Q: What does LDA give for a 2D sheet of orthorhombic Ge₂PBr in Pmn2₁ (1 layer)?
A: The calculated Eg (direct) is 1.120 eV.

Task: estimate the PBEsol result for the monoclinic Cd₃ZnSSe₃ (010) surface in Cm (10.4 Å film).
Answer: avg. NN distance rNN 2.468 Å, separation of the film's two opposite outermost atomic planes 9.008 Å and shortest interatomic distance 2.302 Å

Task: estimate the revPBE result for the (11-20) surface of ZrSiC2 in R3m (9.9 Å film).
Answer: calculated band gap Eg 0.81 eV

Task: estimate the PBE result for a Nb_Ti center (site 1 of 2) in orthorhombic HfTi₃O₈ in C222 (1 in 9) (remark: doubtful: it includes the strain energy of another functional's geometry).
Answer: energy of substitution 1.43 eV

Q: What does PBE give for the (110) surface of zircon-type ScPO4 in I41/amd (9.3 Å film)?
A: The ionization potential (IP) is 7.85 eV.

Task: estimate the PBEsol result for a Si_Al center (next to 3 Ni) in trigonal NiCuAl₄ in P3m1 (1 in 16).
Answer: energy of substitution 0.07 eV

Task: estimate the optB88-vdW result for an I_Se center in rhombohedral Pb₂SSe in R3̄m (1 in 7) (remark: doubtful).
Answer: energy of substitution -0.18 eV

Q: What does PBE give for orthorhombic TiNbSi₄ in Amm2?
A: The E_form is -0.49 eV/atom.

Q: What does PBEsol give for the (100) surface of TiTaSi4 in C2/m (13.6 Å film)?
A: The surface energy σ is 1.72 J/m².

Task: estimate the HSE06 result for the orthorhombic In₃P₂Sb (010) surface in Imm2 (12.9 Å film).
Answer: calculated Eg (direct) 1.147 eV

Task: estimate the PBEsol result for the rhombohedral LiFe₆Ge₄ (0001) surface in R3̄m (6.4 Å film).
Answer: electron work function 4.94 eV

Measurements on Ag (Fm-3m) find a work function of 4.52 eV.
Q: What does PBEsol give for the hcp silver (0001) surface (18.8 Å film)?
A: The electron work function is 4.63 eV.